formula	symmetry	method	electronic DOS in a window of about ±0.4 eV centered on the Fermi energy [states/eV per atom]
orthorhombic MoNb15	Cmmm	SOGGA	1.335